Simulation summary

* B3N2P (#119), +4.5% uniaxial strain along [100], other dimensions held: GGA-PBEsol E(ε) − E(0) 26.27 meV atom⁻¹, uniaxial stress (tension positive) 23.70 GPa
* MgInAlO4 (#160), +3% uniaxial strain along [0001], other dimensions held: GGA-PBEsol E(ε) − E(0) 7.612 meV atom⁻¹, uniaxial stress (tension positive) 7.471 GPa
* ordered Cd0.2Hg0.4Zn0.4Se (#119), +2% biaxial strain in the (001) plane, other dimensions held: vdW-DF-cx E(ε) − E(0) 7.953 meV atom⁻¹, mean in-plane stress σ∥ (positive = tensile) 2.364 GPa
* Ga2Al2N3As (#156), +3% biaxial strain in the (0001) plane: PET-MAD-S 1.6 (machine-learned potential) E(ε) − E(0) 18.33 meV atom⁻¹, mean in-plane stress σ∥ (positive = tensile) 7.190 GPa
* Sr3CuAg2As3 (#155), -3% biaxial strain in the (10-10) plane: PET-OMAD-S (machine-learned potential) E(ε) − E(0) 16.28 meV atom⁻¹, mean in-plane stress σ∥ (positive = tensile) -3.823 GPa
* InGa3P3Sb (Pm), +4.5% shear strain between [010] and [100]: BEEF-vdW E(ε) − E(0) 5.464 meV atom⁻¹, tangential stress 1.577 GPa
* MgNbVO2F8 (#8), +3.6% uniaxial strain along [100]: r2SCAN+D3(BJ) E(ε) − E(0) 2.700 meV atom⁻¹, uniaxial stress (tension positive) 1.623 GPa
* InAl4N2P3 (#160), +1% biaxial strain in the (10-10) plane: GGA-PBEsol E(ε) − E(0) 1.919 meV atom⁻¹, mean in-plane stress σ∥ (positive = tensile) 1.802 GPa